Calculated properties

Crystal  Space group  System  Theory  Remark  Result
famatinite Cu3SbS4  I-42m  In substituting for Cu (site 2 of 2), 1 in 12  DFT (r2SCAN)  -  electronic DOS in a window of about ±0.4 eV centered on the Fermi energy 0.339 states/eV per atom
SnGe<sub>3</sub> (tin germanide)  #160  -  DFT (r2SCAN)  -  electronic DOS in a window of about ±0.4 eV centered on the Fermi energy 0.056 states/eV per atom
intermetallic WPt<sub>9</sub>In<sub>2</sub>  #123  -  PET-MAD-S 1.6 (machine-learned potential)  -  formation enthalpy -0.38 eV per atom
intermetallic CaNi<sub>2</sub>Cu<sub>4</sub>  #139  (101) facet, 3.8 Å thick layer  hybrid DFT (HSE06)  doubtful  E<sub>vac</sub> − E<sub>F</sub> 4.65 eV
ZrTi2Pt3Si3  P3m1  (11-20) surface, 8.4 Å film  DFT (r2SCAN)  -  average nearest-neighbor distance ⟨d<sub>NN</sub>⟩ 2.481 Å; film thickness measured between the outermost atomic centers 6.640 Å; minimum interatomic distance 2.390 Å
Ba<sub>2</sub>CuO<sub>3</sub> (barium copper oxide)  #71  -  r2SCAN+SOC  -  electronic DOS in a window of about ±0.4 eV centered on the Fermi energy 0.122 states/eV per atom
PbCdSn<sub>2</sub>Se<sub>2</sub>S<sub>2</sub>  #12  -  DFT (r2SCAN)  -  formation enthalpy -0.53 eV per atom
Ba2SrCa  F-43m  -  r2SCAN-L  doubtful: it includes the strain energy of another functional's geometry  formation enthalpy 0.02 eV per atom
Hf<sub>2</sub>Mo<sub>2</sub>C<sub>3</sub> (hafnium molybdenum carbide)  #12  (110) facet, 9.0 Å thick layer  PBEsol+DMFT  -  largest long-lived d-shell local moment in the paramagnetic state 0.195 μ_B; maximum instantaneous local moment of a d shell 1.753 μ_B; quasiparticle mass enhancement factor m*/m<sub>b</sub> 1.089
intermetallic ZnAl<sub>3</sub>  #12  In<sub>Zn</sub> center, 1/9 substitution  DFT (r2SCAN)  -  electronic DOS in a window of about ±0.4 eV centered on the Fermi energy 0.346 states/eV per atom
intermetallic SrScPt<sub>2</sub>Ga<sub>2</sub>  #164  -  PET-OMat-S (machine-learned potential)  -  Hill-averaged shear modulus G<sub>H</sub> 24.90 GPa; Young's modulus (Voigt–Reuss–Hill average) 67.24 GPa; elastic constant C<sub>11</sub> 143.0 GPa; elastic constant C<sub>12</sub> 91.17 GPa; elastic constant C<sub>13</sub> 46.02 GPa; elastic constant C<sub>33</sub> 78.71 GPa
MoCrP<sub>4</sub> (molybdenum chromium phosphide)  #8  -  r2SCAN+rVV10  -  electronic DOS in a window of about ±0.4 eV centered on the Fermi energy 0.276 states/eV per atom
Mg2Sc3Pd3  P63/mcm  Lu substituting for Sc, 1 in 12  DFT (r2SCAN)  -  a-axis length 7.950 Å; lattice parameter c 5.523 Å; average bond length at the dopant site (15 nearest neighbors) 3.236 Å; relative change in volume per atom 0.750 %
La2NTe  P4/nmm  -  MACE-MPA-0 (machine-learned potential)  without LO-TO splitting  ω<sub>max</sub>(Γ) 400 1/cm
BaFeCoP<sub>2</sub> (barium iron cobalt phosphide)  #119  -  DFT-PBEsol  -  elastic constant C<sub>33</sub> 137.8 GPa; elastic constant C<sub>44</sub> 60.25 GPa; polycrystalline Poisson's ratio ν (Hill average) 0.228; longitudinal wave speed c<sub>L</sub> in a polycrystal 5.620 km/s; v<sub>t</sub> (polycrystal) 3.338 km/s; Debye temperature from elastic wave velocities 427.3 K
ScHf<sub>2</sub>NiCu<sub>2</sub>Al<sub>3</sub>  #38  Al<sub>Ni</sub><sup>×</sup> center, 36-atom cell, chemical potentials of the pure elements  MACE-MPA-0 (machine-learned potential)  -  defect formation energy 1.45 eV